First-principles data

bare W(110) surface relative to amorphous SiO$_{2}$ with 4.1 OH nm⁻², initial uptake of AlCl3 with no inhibitor, p$_{precursor}$ = 10 Pa | transition-state theory on r2SCAN+rVV10 (no better than guessing on published processes) (remark: this method missed its lab check on sticking probabilities; first steps on ideal surfaces, not a film's selectivity; one patch of a glass that a learned potential made; the reference surface relaxed to a lower form; the slab has a lower form; this approach missed its lab check on selectivity; uptake on SiO2 may be too high; uptake on W(110) may be too high) | log10 of the uptake rate on W(110) over that on SiO2 (150 °C) 0.0 | log10 of the uptake rate on W(110) over that on SiO2 (250 °C) 0.0 | log10 of the uptake rate on W(110) over that on SiO2 (350 °C) 0.0